| Compound | Case | Functional | Remark | ¹⁷O C_Q [MHz] |
|---|---|---|---|---|
| amorphous InGaZnO4 of low density (4.75 g/cm³) | O atom (bonded to 2 In and 1 Ga at 1.84 to 2.20 Å), defect-free, quenched sample 7 | LAK on r2SCAN geometries | such values missed their lab check; a learned potential made the glass | 4.51 |